According to r2SCAN, olivine iron germanium sulfide (at 600 K) has a κ_L of 1.3 W m-1 K-1, a lattice thermal conductivity κ_pure of isotopically pure material of 1.3 W m-1 K-1, a κ_ph with boundary scattering for 100 nm grains of 1.1 W m-1 K-1, a lattice component of thermal diffusivity of 0.59 mm²/s, a volumetric heat capacity at constant volume of 2.16 MJ/(m³ K) and a heat-capacity-weighted mean anharmonic linewidth relative to frequency (%) of 6.3.